Sc2ZrTiAu8 (space group I4/mmm) was studied in HSE06, where its cell volume per atom equals 18.1 Å³/atom.

Rb₂V₂BrCl₅ (space group Amm2) was studied in HSE03 (remark: not the ground state; doubtful: it relaxed to a cell whose proportions differ from the given one's by over 8%), where its cell volume per atom equals 28.4 Å³/atom.

Within HSE06, V₂CoSi₂ (space group Immm) is found to have a near-Fermi-level density of states (DOS, window half-width ≈ 0.2 eV) of 0.469 states/eV per atom.

Within LDA, Sc₂FeRuIn₂ (space group Amm2) is found to have a formation energy per atom of -0.32 eV per atom.

AgPSnS₄ (space group Imma) was studied in r2SCAN, where its formation energy per atom equals -0.19 eV per atom.

MoGaOI₄ (space group C2) was studied in rVV10, where its average distance from the I site to its first coordination shell equals 2.792 Å.

Within r2SCAN, Cu2Sn (space group Fm-3m) is found to have a formation energy per atom of 0.27 eV per atom.

RhSc3S6 (space group R-3) was studied in PET-OMat-S (machine-learned potential), where its G_VRH equals 45.64 GPa, its E_VRH equals 112.1 GPa, its elastic modulus C11 equals 120.0 GPa, its elastic modulus C12 equals 32.69 GPa, its elastic modulus C13 equals 48.24 GPa and its elastic modulus C33 equals 120.5 GPa.

ordered In₀.₆Ga₀.₄As (space group R3m) (ε_biax = +1.5% in the (0001) plane) was studied in PBEsol, where its total energy per atom referenced to zero strain equals 4.349 meV atom⁻¹ and its half-trace of the in-plane stress tensor (compression negative) equals 1.744 GPa.

BeHg3TeS3 (space group R3m) (-0.8% uniaxial strain along [1-100]) was studied in PBEsol, where its cell volume per atom equals 24.0 Å³/atom.

SrAgF₄ (space group I4/mcm) was studied in HSE06, where its calculated Eg equals 0.00 eV.

Within r2SCAN, Rb₃K₃Hg₃TeSe₂ (space group Imm2) is found to have a calculated Eg of 2.24 eV.